We ran Boltzmann equation in r2SCAN, with Rb's mass set to 132.9 on Bi2 Cs2 Nb1 O12 Rb1 V2 in C2/c, #15 (temperature: 300, mass of: Rb, mass: 132.9) and found that its relative coherence contribution to the lattice thermal conductivity at 300 K (BTE, r2SCAN, one element's mass changed) is 41.00 %, its r2SCAN BTE 4ph share of heat-carrying phonon scattering at T = 300 K with mass substitution on one element is 18.2 %, its Λ50 at 300 K (phonon BTE, r2SCAN, mass of one element changed) is 5.9 nm, its lattice thermal conductivity along the a axis at 300 K from the Boltzmann transport equation in r2SCAN with the atomic mass of one element changed is 0.82 W/(m K), its b-direction κph at 300 K from the Peierls–Boltzmann equation at the r²SCAN level, with one element assigned a different atomic mass is 0.73 W/(m K) and its r²SCAN Boltzmann transport lattice thermal conductivity κ_lat along c at 300 K with an artificial mass for one element is 0.95 W/(m K). When MgGa2Si2As4 in C2/m (temperature: 300, mass of: Ga, mass: 27.0) is calculated with Boltzmann equation in r2SCAN+rVV10, with Ga's mass set to 27, the relative coherence contribution to the lattice thermal conductivity at 300 K (BTE, r2SCAN, one element's mass changed) is 2.25 %, the r2SCAN BTE 4ph share of heat-carrying phonon scattering at T = 300 K with mass substitution on one element is 10.8 %, the Λ50 at 300 K (phonon BTE, r2SCAN, mass of one element changed) is 34.6 nm, the lattice thermal conductivity along the a axis at 300 K from the Boltzmann transport equation in r2SCAN with the atomic mass of one element changed is 3.48 W/(m K), the b-direction κph at 300 K from the Peierls–Boltzmann equation at the r²SCAN level, with one element assigned a different atomic mass is 8.39 W/(m K) and the r²SCAN Boltzmann transport lattice thermal conductivity κ_lat along c at 300 K with an artificial mass for one element is 8.10 W/(m K). When Be1 Mg1 S1 Te1 in R3m, #160 (temperature: 300, mass of: S, mass: 127.6) is calculated with Boltzmann equation in r2SCAN+rVV10, with S's mass set to 127.6, the relative coherence contribution to the lattice thermal conductivity at 300 K (BTE, r2SCAN, one element's mass changed) is 0.18 %, the r2SCAN BTE 4ph share of heat-carrying phonon scattering at T = 300 K with mass substitution on one element is 13.7 %, the Λ50 at 300 K (phonon BTE, r2SCAN, mass of one element changed) is 98.4 nm, the lattice thermal conductivity along the a axis at 300 K from the Boltzmann transport equation in r2SCAN with the atomic mass of one element changed is 34.31 W/(m K), the b-direction κph at 300 K from the Peierls–Boltzmann equation at the r²SCAN level, with one element assigned a different atomic mass is 34.31 W/(m K) and the r²SCAN Boltzmann transport lattice thermal conductivity κ_lat along c at 300 K with an artificial mass for one element is 22.49 W/(m K). When Ca1 O6 Pt3 in Cmmm, #65 (temperature: 300, mass of: Pt, mass: 75.0) is calculated with Boltzmann equation in r2SCAN, with Pt's mass set to 75, the relative coherence contribution to the lattice thermal conductivity at 300 K (BTE, r2SCAN, one element's mass changed) is 0.55 %, the r2SCAN BTE 4ph share of heat-carrying phonon scattering at T = 300 K with mass substitution on one element is 4.6 %, the Λ50 at 300 K (phonon BTE, r2SCAN, mass of one element changed) is 158.8 nm, the lattice thermal conductivity along the a axis at 300 K from the Boltzmann transport equation in r2SCAN with the atomic mass of one element changed is 42.10 W/(m K), the b-direction κph at 300 K from the Peierls–Boltzmann equation at the r²SCAN level, with one element assigned a different atomic mass is 38.02 W/(m K) and the r²SCAN Boltzmann transport lattice thermal conductivity κ_lat along c at 300 K with an artificial mass for one element is 52.25 W/(m K). When HfGeO4 in Cmmm (temperature: 300, mass of: Ge, mass: 118.7) is calculated with Boltzmann equation in r2SCAN, with Ge's mass set to 118.7, the relative coherence contribution to the lattice thermal conductivity at 300 K (BTE, r2SCAN, one element's mass changed) is 1.34 %, the r2SCAN BTE 4ph share of heat-carrying phonon scattering at T = 300 K with mass substitution on one element is 4.5 %, the Λ50 at 300 K (phonon BTE, r2SCAN, mass of one element changed) is 44.6 nm, the lattice thermal conductivity along the a axis at 300 K from the Boltzmann transport equation in r2SCAN with the atomic mass of one element changed is 15.55 W/(m K), the b-direction κph at 300 K from the Peierls–Boltzmann equation at the r²SCAN level, with one element assigned a different atomic mass is 20.24 W/(m K) and the r²SCAN Boltzmann transport lattice thermal conductivity κ_lat along c at 300 K with an artificial mass for one element is 23.01 W/(m K). We ran Boltzmann equation in r2SCAN, with Li's mass set to 24.3 on Al2 Li1 P1 S2 in I-4m2, #119 (temperature: 300, mass of: Li, mass: 24.3) and found that its relative coherence contribution to the lattice thermal conductivity at 300 K (BTE, r2SCAN, one element's mass changed) is 0.63 %, its r2SCAN BTE 4ph share of heat-carrying phonon scattering at T = 300 K with mass substitution on one element is 10.1 %, its Λ50 at 300 K (phonon BTE, r2SCAN, mass of one element changed) is 84.2 nm, its lattice thermal conductivity along the a axis at 300 K from the Boltzmann transport equation in r2SCAN with the atomic mass of one element changed is 25.32 W/(m K), its b-direction κph at 300 K from the Peierls–Boltzmann equation at the r²SCAN level, with one element assigned a different atomic mass is 25.32 W/(m K) and its r²SCAN Boltzmann transport lattice thermal conductivity κ_lat along c at 300 K with an artificial mass for one element is 10.53 W/(m K). We ran Boltzmann equation in r2SCAN, with Ir's mass set to 102.9 on Al1 Ir1 O3 in P6_3/mmc, #194 (temperature: 300, mass of: Ir, mass: 102.9) and found that its relative coherence contribution to the lattice thermal conductivity at 300 K (BTE, r2SCAN, one element's mass changed) is 0.18 %, its r2SCAN BTE 4ph share of heat-carrying phonon scattering at T = 300 K with mass substitution on one element is 1.9 %, its Λ50 at 300 K (phonon BTE, r2SCAN, mass of one element changed) is 127.1 nm, its lattice thermal conductivity along the a axis at 300 K from the Boltzmann transport equation in r2SCAN with the atomic mass of one element changed is 160.41 W/(m K), its b-direction κph at 300 K from the Peierls–Boltzmann equation at the r²SCAN level, with one element assigned a different atomic mass is 160.41 W/(m K) and its r²SCAN Boltzmann transport lattice thermal conductivity κ_lat along c at 300 K with an artificial mass for one element is 44.37 W/(m K). We ran Boltzmann equation in r2SCAN, with Co's mass set to 27 on MgCo2O4 in Fd-3m (temperature: 300, mass of: Co, mass: 27.0) and found that its relative coherence contribution to the lattice thermal conductivity at 300 K (BTE, r2SCAN, one element's mass changed) is 2.19 %, its r2SCAN BTE 4ph share of heat-carrying phonon scattering at T = 300 K with mass substitution on one element is 2.0 %, its Λ50 at 300 K (phonon BTE, r2SCAN, mass of one element changed) is 137.7 nm, its lattice thermal conductivity along the a axis at 300 K from the Boltzmann transport equation in r2SCAN with the atomic mass of one element changed is 60.72 W/(m K), its b-direction κph at 300 K from the Peierls–Boltzmann equation at the r²SCAN level, with one element assigned a different atomic mass is 60.72 W/(m K) and its r²SCAN Boltzmann transport lattice thermal conductivity κ_lat along c at 300 K with an artificial mass for one element is 60.72 W/(m K). When cristobalite-type BPO4 (temperature: 300, mass of: B, mass: 31.0) is calculated with Boltzmann equation in r2SCAN, with B's mass set to 31, the relative coherence contribution to the lattice thermal conductivity at 300 K (BTE, r2SCAN, one element's mass changed) is 0.00 %, the r2SCAN BTE 4ph share of heat-carrying phonon scattering at T = 300 K with mass substitution on one element is 9.0 %, the Λ50 at 300 K (phonon BTE, r2SCAN, mass of one element changed) is 51.1 nm, the lattice thermal conductivity along the a axis at 300 K from the Boltzmann transport equation in r2SCAN with the atomic mass of one element changed is 55.58 W/(m K), the b-direction κph at 300 K from the Peierls–Boltzmann equation at the r²SCAN level, with one element assigned a different atomic mass is 55.58 W/(m K) and the r²SCAN Boltzmann transport lattice thermal conductivity κ_lat along c at 300 K with an artificial mass for one element is 45.36 W/(m K). We ran Boltzmann equation in r2SCAN+rVV10, with B's mass set to 27 on zinc-blende BAs (temperature: 300, mass of: B, mass: 27.0) and found that its relative coherence contribution to the lattice thermal conductivity at 300 K (BTE, r2SCAN, one element's mass changed) is 0.11 %, its r2SCAN BTE 4ph share of heat-carrying phonon scattering at T = 300 K with mass substitution on one element is 3.1 %, its Λ50 at 300 K (phonon BTE, r2SCAN, mass of one element changed) is 432.7 nm, its lattice thermal conductivity along the a axis at 300 K from the Boltzmann transport equation in r2SCAN with the atomic mass of one element changed is 214.54 W/(m K), its b-direction κph at 300 K from the Peierls–Boltzmann equation at the r²SCAN level, with one element assigned a different atomic mass is 214.54 W/(m K) and its r²SCAN Boltzmann transport lattice thermal conductivity κ_lat along c at 300 K with an artificial mass for one element is 214.54 W/(m K). We ran Boltzmann equation in r2SCAN+rVV10, with Nb's mass set to 180.9 on Au3 Nb1 Te4 in P-43m, #215 (temperature: 300, mass of: Nb, mass: 180.9) and found that its relative coherence contribution to the lattice thermal conductivity at 300 K (BTE, r2SCAN, one element's mass changed) is 1.75 %, its r2SCAN BTE 4ph share of heat-carrying phonon scattering at T = 300 K with mass substitution on one element is 19.8 %, its Λ50 at 300 K (phonon BTE, r2SCAN, mass of one element changed) is 145.8 nm, its lattice thermal conductivity along the a axis at 300 K from the Boltzmann transport equation in r2SCAN with the atomic mass of one element changed is 2.47 W/(m K), its b-direction κph at 300 K from the Peierls–Boltzmann equation at the r²SCAN level, with one element assigned a different atomic mass is 2.47 W/(m K) and its r²SCAN Boltzmann transport lattice thermal conductivity κ_lat along c at 300 K with an artificial mass for one element is 2.47 W/(m K). We ran Boltzmann equation in r2SCAN, with Si's mass set to 72.6 on zinc-blende Ge0.5Si0.5 (temperature: 300, mass of: Si, mass: 72.6) and found that its relative coherence contribution to the lattice thermal conductivity at 300 K (BTE, r2SCAN, one element's mass changed) is 0.48 %, its r2SCAN BTE 4ph share of heat-carrying phonon scattering at T = 300 K with mass substitution on one element is 7.5 %, its Λ50 at 300 K (phonon BTE, r2SCAN, mass of one element changed) is 303.8 nm, its lattice thermal conductivity along the a axis at 300 K from the Boltzmann transport equation in r2SCAN with the atomic mass of one element changed is 79.43 W/(m K), its b-direction κph at 300 K from the Peierls–Boltzmann equation at the r²SCAN level, with one element assigned a different atomic mass is 79.43 W/(m K) and its r²SCAN Boltzmann transport lattice thermal conductivity κ_lat along c at 300 K with an artificial mass for one element is 79.43 W/(m K).